First-principles data

Within PBE0-D3(BJ), the gas-phase reaction SnH3(CF3) → SnH2(CF3) + H is found to have a r(Sn-H), leaving ligand, reactant geometry of 1.701 angstrom, a summed Wiberg-Mayer bond order to the departing ligand of 0.95, a relaxed force constant of the dissociating bond of 227 N/m, a total Bader charge of the departing ligand in the reactant complex of -0.32 e and an electronic bond dissociation energy without fragment relaxation of 322 kJ/mol.
Within PBE0-D3(BJ), the gas-phase reaction SnH3(NEtMe) → SnH2(NEtMe) + H is found to have a r(Sn-H), leaving ligand, reactant geometry of 1.721 angstrom, a summed Wiberg-Mayer bond order to the departing ligand of 0.90, a relaxed force constant of the dissociating bond of 207 N/m, a total Bader charge of the departing ligand in the reactant complex of -0.36 e and an electronic bond dissociation energy without fragment relaxation of 302 kJ/mol.